monoclinic Ga2O3, pair made of a Fe atom occupying a Ga lattice site and a Zn atom occupying a Ga lattice site, charge +2, spin 3, on the Ga site with 4 O at a mean 1.84 Å and the Ga site with 6 O at a mean 2.00 Å, about C1 symmetry, nucleus: O with 3 Ga at 1.86 to 2.02 Å, 6.53 Å from the atom with the most spin by DFT-HSE06 (remark: the ground state is unsure) => ¹⁷O principal hyperfine coupling constant (smallest in magnitude) -2.15 MHz, principal component of A(¹⁷O) with the second-largest magnitude -2.21 MHz, principal component of A(¹⁷O) with the largest absolute value -21.1 MHz, core spin-polarisation contribution to A_iso(¹⁷O) 5.36 MHz
theta-Al2O3, oxygen divacancy, charge -1, spin 1/2, on the O site with 3 Al at a mean 1.83 Å and the O site with 3 Al at a mean 1.79 Å, about C1 symmetry, nucleus: O with 3 Al at 1.79 to 1.87 Å, 4.2 Å from the atom with the most spin by DFT-HSE06 => ¹⁷O principal hyperfine coupling constant (smallest in magnitude) -35.3 MHz, principal component of A(¹⁷O) with the second-largest magnitude -35.8 MHz, principal component of A(¹⁷O) with the largest absolute value -44.3 MHz, core spin-polarisation contribution to A_iso(¹⁷O) 1.39 MHz
B1 MgO, S atom occupying an O lattice site, charge +3, spin 1/2, about C1 symmetry, nucleus: O with 6 Mg at 2.07 to 2.14 Å, 5.51 Å from the atom with the most spin by DFT-HSE06 (remark: this charge is never the stable one) => ¹⁷O principal hyperfine coupling constant (smallest in magnitude) 2.03 MHz, principal component of A(¹⁷O) with the second-largest magnitude 2.06 MHz, principal component of A(¹⁷O) with the largest absolute value -9.72 MHz, core spin-polarisation contribution to A_iso(¹⁷O) 3.22 MHz
cubic Y2O3, Zn atom occupying an Y lattice site, charge +1, spin 1, on the Y site with 6 O at a mean 2.28 Å, about C2 symmetry, nucleus: O with 4 Y at 2.24 to 2.38 Å, 2.8 Å from the atom with the most spin, mean of 2 alike by DFT-HSE06 (remark: a lower, rearranged state exists) => ¹⁷O principal hyperfine coupling constant (smallest in magnitude) -0.49 MHz, principal component of A(¹⁷O) with the second-largest magnitude -0.57 MHz, principal component of A(¹⁷O) with the largest absolute value -18.9 MHz, core spin-polarisation contribution to A_iso(¹⁷O) 5.22 MHz
ordered Hf0.5Zr0.5O2 [Pc], pair made of an Al atom occupying a Zr lattice site and a Ti atom occupying a Hf lattice site, polar orthorhombic phase, Hf and Zr in alternate (001) planes, charge -2, spin 1/2, about C1 symmetry, nucleus: O with 1 Ti at 2.03 Å, 1 Zr at 2.06 Å and 1 Hf at 2.11 Å, 2.03 Å from the atom with the most spin by DFT-HSE06 => ¹⁷O principal hyperfine coupling constant (smallest in magnitude) 0.92 MHz, principal component of A(¹⁷O) with the second-largest magnitude 5.39 MHz, principal component of A(¹⁷O) with the largest absolute value 6.82 MHz, core spin-polarisation contribution to A_iso(¹⁷O) -0.34 MHz
α-quartz SiO2, pair made of an Al atom occupying a Si lattice site and a S atom occupying an O lattice site, charge 0, spin 1/2, about C1 symmetry, nucleus: O with 2 Si at 1.62 Å, 3.11 Å from the atom with the most spin by DFT-HSE06 => ¹⁷O principal hyperfine coupling constant (smallest in magnitude) -7.44 MHz, principal component of A(¹⁷O) with the second-largest magnitude -7.46 MHz, principal component of A(¹⁷O) with the largest absolute value -16.9 MHz, core spin-polarisation contribution to A_iso(¹⁷O) 2.25 MHz
monoclinic HfO2, pair made of a Ca atom occupying a Hf lattice site and a N atom occupying an O lattice site, charge +2, spin 1/2, on the O site with 3 Hf at a mean 2.08 Å, about C1 symmetry, nucleus: O with 1 N at 1.35 Å, 2 Hf at 2.17 to 2.55 Å and 1 Ca at 2.26 Å, 1.35 Å from the atom with the most spin by DFT-HSE06 => ¹⁷O principal hyperfine coupling constant (smallest in magnitude) 11.8 MHz, principal component of A(¹⁷O) with the second-largest magnitude 14.2 MHz, principal component of A(¹⁷O) with the largest absolute value -74.1 MHz, core spin-polarisation contribution to A_iso(¹⁷O) 22.0 MHz
rutile SnO2, Mo atom occupying a Sn lattice site, charge 0, spin 1, about C2h symmetry, nucleus: O with 1 Mo at 2.03 Å and 2 Sn at 2.07 to 2.08 Å, 2.03 Å from the atom with the most spin, mean of 2 alike by DFT-HSE06 => ¹⁷O principal hyperfine coupling constant (smallest in magnitude) 0.71 MHz, principal component of A(¹⁷O) with the second-largest magnitude 0.96 MHz, principal component of A(¹⁷O) with the largest absolute value 4.43 MHz, core spin-polarisation contribution to A_iso(¹⁷O) 0.54 MHz
HfSiO4 [I41/amd], P on Si's site next to P on Si's site, charge +1, spin 1/2, about C1 symmetry, nucleus: O with 1 P at 1.68 Å and 2 Hf at 2.13 to 2.15 Å, 1.68 Å from the atom with the most spin by DFT-HSE06 (remark: this charge is never the stable one) => ¹⁷O principal hyperfine coupling constant (smallest in magnitude) -122 MHz, principal component of A(¹⁷O) with the second-largest magnitude -124 MHz, principal component of A(¹⁷O) with the largest absolute value -204 MHz, core spin-polarisation contribution to A_iso(¹⁷O) 20.2 MHz
4H-SiC, pair made of an O atom occupying a C lattice site and a Ti atom occupying a Si lattice site, 4H polytype, charge +1, spin 1/2, on the hexagonal site of C and the quasi-cubic site of Si, about Cs symmetry, nucleus: O with 3 Si at 1.90 to 1.92 Å and 1 Ti at 2.13 Å, part of the defect, 2.13 Å from the atom with the most spin by DFT-HSE06 => ¹⁷O principal hyperfine coupling constant (smallest in magnitude) 0.79 MHz, principal component of A(¹⁷O) with the second-largest magnitude 1.23 MHz, principal component of A(¹⁷O) with the largest absolute value -7.02 MHz, core spin-polarisation contribution to A_iso(¹⁷O) 0.81 MHz
rutile TiO2, Ru atom occupying a Ti lattice site, charge -1, spin 1/2, about D2h symmetry, nucleus: O with 2 Ti at 1.86 to 1.94 Å and 1 Ru at 2.05 Å, 2.05 Å from the atom with the most spin, mean of 4 alike by DFT-HSE06 => ¹⁷O principal hyperfine coupling constant (smallest in magnitude) 1.50 MHz, principal component of A(¹⁷O) with the second-largest magnitude 3.26 MHz, principal component of A(¹⁷O) with the largest absolute value -5.48 MHz, core spin-polarisation contribution to A_iso(¹⁷O) 1.19 MHz
wurtzite ZnO [P6_3mc], Ru atom occupying a Zn lattice site, charge 0, spin 2, about Cs symmetry, nucleus: O with 4 Zn at 1.97 to 1.98 Å, 3.59 Å from the atom with the most spin by DFT-HSE06 => ¹⁷O principal hyperfine coupling constant (smallest in magnitude) -0.17 MHz, principal component of A(¹⁷O) with the second-largest magnitude -0.21 MHz, principal component of A(¹⁷O) with the largest absolute value -1.18 MHz, core spin-polarisation contribution to A_iso(¹⁷O) 0.10 MHz
ZrSiO4 [I41/amd], La on Zr's site next to La on Zr's site, charge -1, spin 1/2, about Cs symmetry, nucleus: O with 1 Si at 1.62 Å and 2 La at 2.39 to 2.41 Å, with the most spin by DFT-HSE06 => ¹⁷O principal hyperfine coupling constant (smallest in magnitude) 41.6 MHz, principal component of A(¹⁷O) with the second-largest magnitude 43.1 MHz, principal component of A(¹⁷O) with the largest absolute value -166 MHz, core spin-polarisation contribution to A_iso(¹⁷O) 58.8 MHz
baddeleyite (ZrO2), Pt atom occupying a Zr lattice site, charge +2, spin 1, about C1 symmetry, nucleus: O with 1 Pt at 1.93 Å and 2 Zr at 2.12 to 2.20 Å, 2.66 Å from the atom with the most spin by DFT-HSE06 (remark: a lower, rearranged state exists) => ¹⁷O principal hyperfine coupling constant (smallest in magnitude) 4.08 MHz, principal component of A(¹⁷O) with the second-largest magnitude 5.25 MHz, principal component of A(¹⁷O) with the largest absolute value -23.1 MHz, core spin-polarisation contribution to A_iso(¹⁷O) 7.44 MHz
ZnGaInO4 [P2/m], pair made of a Li atom occupying a Zn lattice site and a W atom occupying an In lattice site, Ga and Zn ordered in rows, charge 0, spin 1, on the In site with 6 O at a mean 2.19 Å, about C1 symmetry, nucleus: O with 1 W at 1.98 Å, 1 Li at 2.05 Å and 2 In at 2.17 to 2.21 Å, 1.98 Å from the atom with the most spin by DFT-HSE06 (remark: sensitive to the k-mesh) => ¹⁷O principal hyperfine coupling constant (smallest in magnitude) 0.68 MHz, principal component of A(¹⁷O) with the second-largest magnitude 2.49 MHz, principal component of A(¹⁷O) with the largest absolute value -9.70 MHz, core spin-polarisation contribution to A_iso(¹⁷O) 0.75 MHz
argutite (GeO2), pair made of an As atom occupying a Ge lattice site and a Si atom occupying a Ge lattice site, charge 0, spin 1/2, about C2v symmetry, nucleus: O with 2 Ge at 1.87 to 1.90 Å and 1 As at 1.95 Å, 1.95 Å from the atom with the most spin, mean of 2 alike by DFT-HSE06 (remark: this charge is never the stable one) => ¹⁷O principal hyperfine coupling constant (smallest in magnitude) -88.6 MHz, principal component of A(¹⁷O) with the second-largest magnitude -89.0 MHz, principal component of A(¹⁷O) with the largest absolute value -137 MHz, core spin-polarisation contribution to A_iso(¹⁷O) 11.6 MHz
hexagonal La2O3, pair made of a Ge atom occupying a La lattice site and a Si atom occupying a La lattice site, charge -1, spin 1/2, about C1 symmetry, nucleus: O with 1 Ge at 1.91 Å and 3 La at 2.42 to 2.50 Å, 1.91 Å from the atom with the most spin by DFT-HSE06 (remark: this charge is never the stable one) => ¹⁷O principal hyperfine coupling constant (smallest in magnitude) 2.96 MHz, principal component of A(¹⁷O) with the second-largest magnitude 3.27 MHz, principal component of A(¹⁷O) with the largest absolute value -19.8 MHz, core spin-polarisation contribution to A_iso(¹⁷O) 5.73 MHz